[DFT (r2SCAN)] La₂Mg₄IrPt (Amm2): field gradient Vzz (Ir) = -26.8 ×10²¹ V/m², field gradient's asymmetry (Ir) = 0.97, quadrupole coupling size (Ir) = 528 MHz, highest NQR line (Ir) = 303 MHz, field gradient Vzz (Pt) = 27.4 ×10²¹ V/m², field gradient's asymmetry (Pt) = 0.72
[DFT (r2SCAN)] cubic perovskite BaFeO₃: Curie temperature = 378 K, mean field temperature = 697 K, Curie Weiss temperature = 697 K, magnon bandwidth = 211 meV [measured: Curie temperature 111 K (cubic perovskite, field-induced ferromagnet, helical spin arrangement)]
[DFT (r2SCAN)] ZrNiPtZn (I4̄m2): field gradient Vzz (Pt) = -11.9 ×10²¹ V/m², field gradient's asymmetry (Pt) = 0.00
[DFT (r2SCAN)] Y5Ir2Sn (I4/mcm), 119Sn Mössbauer spectrum: isomer shift against CaSnO3 or SnO2 (Sn) = 1.78 mm/s, quadrupole splitting (Sn) = 0.25 mm/s, field gradient Vzz (Sn) = -2.99 ×10²¹ V/m², field gradient's asymmetry (Sn) = 0.00
[r2SCAN with spin–orbit coupling] Co₃Pt (Pmmm): magnetic anisotropy constant = 0.051 MJ/m³, magnetic anisotropy energy = 0.0052 meV per magnetic atom [measured: Co3Pt (hcp, P63/mmc): magnetic anisotropy constant 2 MJ/m³ (uniaxial Ku, rounded to one digit)]
[r2SCAN with spin–orbit coupling] CrNi₄Zn₃ (P4/mmm): magnetic anisotropy constant = 0.20 MJ/m³, magnetic anisotropy energy = 0.11 meV per magnetic atom
[HSE06 with spin–orbit coupling] Al₀.₁₂₅Ga₀.₈₇₅P₀.₆₂₅Sb₀.₃₇₅/Ga₀.₁₂₅In₀.₈₇₅P on a (001) InP substrate (remark: the electron barrier from the first layer into the second and hole barrier from the first layer into the second missed their lab checks): electron barrier from the first layer into the second = -0.368 eV
[r2SCAN+rVV10] B2S2O9 (C2): rms displacement along one axis at 298 K (B) = 0.080 Å, rms displacement along one axis at 298 K (S) = 0.074 Å, rms displacement along one axis at 298 K (O) = 0.093 Å
[r2SCAN+rVV10] MgGaAlTeSe₃ (P1): rms displacement along one axis at 298 K (Mg) = 0.124 Å, rms displacement along one axis at 298 K (Ga) = 0.108 Å, rms displacement along one axis at 298 K (Al) = 0.110 Å, rms displacement along one axis at 298 K (Te) = 0.110 Å, rms displacement along one axis at 298 K (Se) = 0.110 Å
[r2SCAN with spin–orbit coupling] tulameenite (FePt₂Cu): orbital moments (spins along c, Fe) = 0.050 μB, orbital moments (spins along a, Fe) = 0.064 μB
[DFT (r2SCAN)] Pd₃PtAu₄ (I4/mmm), 197Au Mössbauer effect: quadrupole splitting (Au) = 0.24 mm/s, field gradient Vzz (Au) = 2.11 ×10²¹ V/m², field gradient's asymmetry (Au) = 0.63
[r2SCAN with spin–orbit coupling] VMn₂Co₅ (I4/mmm): orbital moments (spins along c, V) = -0.014 μB, orbital moments (spins along c, Mn) = 0.011 μB, orbital moments (spins along a, Mn) = 0.015 μB
[r2SCAN with spin–orbit coupling] BaSr2Sb2 (P-3m1) (remark: The undoped crystal's own electrons and holes change the coefficient by 10 μV/K or more up to 10¹⁸ per cm³ at 900 K, and the second set's often at heavier doping and lower temperature too. Those values hang on the gap, and on giving electrons and holes the same relaxation time. r2SCAN usually makes a gap too narrow. HSE06 gives these bands a gap of 1.58 eV): undoped Seebeck coefficient (a, 600 K) = -640 μV/K, undoped Seebeck coefficient (c, 600 K) = -83 μV/K
[r2SCAN with HSE06 band edges] Sr₂VN₃ (C2/c), S_N defect, 8f (0.22, 0.34, 0.37), growth conditions giving the lowest defect formation energy (remark: further charges may be stable): formation energy with Fermi level at valence band top (charge +1) = -0.14 eV
[DFT (r2SCAN)] Zr₄NiIr (I422): field gradient Vzz (Ir) = -17.2 ×10²¹ V/m², field gradient's asymmetry (Ir) = 0.00, quadrupole coupling size (Ir) = 339 MHz, highest NQR line (Ir) = 170 MHz
[r2SCAN+rVV10] Ba₈Pd₃Au (R3̄m): quadrupole coupling size (Au) = 81.9 MHz, highest NQR line (Au) = 41.0 MHz